Calculated properties

PBEsol run on Ga2NSb (P3m1) finished: density of states within about 0.2 eV of the Fermi level = 0.353 states/eV per atom
LDA (VWN) run on HfTaSe4 (P2/m) finished: density of states within about 0.2 eV of the Fermi level = 0.361 states/eV per atom
PBEsol run on PdNi3Ge2Si2 (Pm), -1% uniaxial strain parallel to [100] finished: density of states within about 0.2 eV of the Fermi level = 0.300 states/eV per atom
PBEsol run on In3O4Br (P4/mmm) (remark: doubtful) finished: density of states within about 0.2 eV of the Fermi level = 0.030 states/eV per atom
optB88-vdW run on TaNbMo (P3m1), keeping the TaWMo lattice finished: density of states within about 0.2 eV of the Fermi level = 0.858 states/eV per atom, mean Fermi velocity = 5.200 10⁵ m/s
AM05 run on FeCoNi2 (R-3m), under biaxial strain of -1.5% in the (0001) plane finished: density of states within about 0.2 eV of the Fermi level = 1.053 states/eV per atom, mean Fermi velocity = 3.090 10⁵ m/s, spin polarisation near the Fermi level = -60.00 %, largest spin moment on one atom = 2.269 μB, energy relative to the unstrained cell = 7.583 meV/atom, mean in-plane stress, positive in tension = -7.859 GPa
PBEsol run on Zn2Ga2C3 (R3m) finished: density of states within about 0.2 eV of the Fermi level = 0.474 states/eV per atom
LDA run on TiN finished: density of states within about 0.2 eV of the Fermi level = 0.422 states/eV per atom, mean Fermi velocity = 7.059 10⁵ m/s
PBEsol run on ordered Fe3Ge0.5Si0.5 (P4/mmm), under biaxial strain of -2% in the (001) plane finished: density of states within about 0.2 eV of the Fermi level = 0.857 states/eV per atom, spin polarisation near the Fermi level = -56.65 %, largest spin moment on one atom = 2.113 μB, energy relative to the unstrained cell = 5.071 meV/atom, mean in-plane stress, positive in tension = -3.982 GPa
LDA run on CsGaOSe (Pmm2), P = 0.5 GPa finished: density of states within about 0.2 eV of the Fermi level = 0.242 states/eV per atom, mean Fermi velocity = 3.484 10⁵ m/s
optB88-vdW run on CuGaTe2 (R-3m) finished: density of states within about 0.2 eV of the Fermi level = 0.638 states/eV per atom, mean Fermi velocity = 6.561 10⁵ m/s
r²SCAN run on Ca2AgAuP2 (P-6m2) (remark: doubtful) finished: density of states within about 0.2 eV of the Fermi level = 0.019 states/eV per atom